crystal	space group	case	functional	remark	isotropic ⁵⁷Fe hyperfine coupling a [MHz]	axial ⁵⁷Fe hyperfine coupling b (A∥ = a + 2b) [MHz]
hexagonal GaN	-	Fe interstitial defect, charge +2, spin 2, about Cs symmetry, nucleus: Fe with 3 N at 1.93 to 2.08 Å and 6 Ga at 2.31 to 2.60 Å, part of the defect and with the most spin	DD-PBE0 on HSE06 geometries	transition-metal guests' couplings missed their lab check; the orbital term is left out, and may be large	-14.7	5.02
α-Al$_{2}$O$_{3}$	R-3c, no. 167	Fe interstitial defect, charge -1, spin 1/2, about C1 symmetry, nucleus: Fe with 3 O at 1.86 to 2.08 Å and 3 Al at 2.14 to 2.26 Å, part of the defect and with the most spin	r²SCAN on HSE06 geometries	transition-metal guests' couplings missed their lab check; this charge is never the stable one; the orbital term is left out, and may be large	-28.3	-15.1